Simulation summary

ωB97M-V/SMD//B3LYP-D4 predicts that the reaction CH3C(O)OOH + Si(GeH3)(OSiH3)3 → CH3COOH + Si(OGeH3)(OSiH3)3 in aqueous solution (1 M undissociated species in pure water, implicit solvent only) (remark: checked against only a few measurements) has a free energy of reaction ΔG_r (T = 25 °C) of -477.4 kJ/mol and a ΔE_rxn (electronic) of -484.2 kJ/mol. PBE0-D3(BJ)/SMD//B3LYP-D4 predicts that the reaction HF + Si(OH)(SiH3)2(SnH3) → SiF(OH)(SiH3)(SnH3) + SiH4 in aqueous solution (1 M undissociated species in pure water, implicit solvent only) (remark: checked against only a few measurements; the continuum hydrates HF too weakly) has a free energy of reaction ΔG_r (T = 25 °C) of -106.6 kJ/mol. LC-ωPBE-D3(BJ)/SMD//B3LYP-D4 gives SiF2(OSiH3)2(aq) + H2SO4(aq) → SiF2(OSiH3)(OS(O)2(OH))(aq) + SiH3(OH)(aq) (1 M undissociated species in pure water, implicit solvent only) (remark: checked against only a few measurements) a free energy of reaction ΔG_r (T = 25 °C) of 42.6 kJ/mol. ωB97M-V/SMD//B3LYP-D4 gives the reaction H2O2 + GeH2F(GeH3) → H2O + GeH2F(OGeH3) in aqueous solution (1 M undissociated species in pure water, implicit solvent only) (remark: checked against only a few measurements) a free energy of reaction ΔG_r (T = 25 °C) of -366.8 kJ/mol and a ΔE_rxn (electronic) of -383.6 kJ/mol. ωB97M-V/C-PCM//B3LYP-D4 predicts that the aqueous-phase process H3PO4 + SiF2(OH)2 → H2O + SiF2(OH)(OP(O)(OH)2) (1 M undissociated species in pure water, implicit solvent only) (remark: checked against only a few measurements) has a free energy of reaction ΔG_r (T = 25 °C) of 22.7 kJ/mol. DLPNO-CCSD(T)/CBS//B3LYP-D4 plus ωB97M-V/SMD solvation gives the reaction HCl + Sn(OH)3(NHSn(OH)3) → Sn(OH)3(NH2) + SnCl(OH)3 in aqueous solution (1 M undissociated species in pure water, implicit solvent only) (remark: checked against only a few measurements) a free energy of reaction ΔG_r (T = 25 °C) of -67.9 kJ/mol. PBE0-D3(BJ)/SMD//B3LYP-D4 predicts that the reaction H2O2 + GeH3(OH) → H2O + GeH3(OOH) in aqueous solution (1 M undissociated species in pure water, implicit solvent only) (remark: checked against only a few measurements) has a free energy of reaction ΔG_r (T = 25 °C) of 8.1 kJ/mol. DLPNO-CCSD(T)/CBS//B3LYP-D4 plus ωB97M-V/SMD solvation gives the reaction HF + SiF(OH)2(SiH3) → SiF2(OH)2 + SiH4 in aqueous solution (1 M undissociated species in pure water, implicit solvent only) (remark: checked against only a few measurements; the continuum hydrates HF too weakly) a free energy of reaction ΔG_r (T = 25 °C) of -155.2 kJ/mol. PBE0-D3(BJ)/SMD//B3LYP-D4 gives the aqueous reaction Si(OH)2(OSiH3)(CH=CH2) + H3PO4 → Si(OH)2(CH=CH2)(OP(O)(OH)2) + SiH3(OH) (1 M undissociated species in pure water, implicit solvent only) (remark: checked against only a few measurements) a free energy of reaction ΔG_r (T = 25 °C) of 9.1 kJ/mol. LC-ωPBE-D3(BJ)/SMD//B3LYP-D4 gives the reaction H2O2 + GeF2(GeH3)2 → H2O + GeF2(GeH3)(OGeH3) in aqueous solution (1 M undissociated species in pure water, implicit solvent only) (remark: checked against only a few measurements) a free energy of reaction ΔG_r (T = 25 °C) of -375.0 kJ/mol. r²SCAN-D4/SMD//B3LYP-D4 predicts that the reaction H2O2 + Si2H6 → H2O + SiH2(OH)(SiH3) in aqueous solution (1 M undissociated species in pure water, implicit solvent only) (remark: checked against only a few measurements) has a free energy of reaction ΔG_r (T = 25 °C) of -401.0 kJ/mol. LC-ωPBE-D3(BJ)/SMD//B3LYP-D4 gives the reaction H2O + Si2H6 → SiH3(OH) + SiH4 in aqueous solution (1 M undissociated species in pure water, implicit solvent only) (remark: checked against only a few measurements) a free energy of reaction ΔG_r (T = 25 °C) of -70.0 kJ/mol.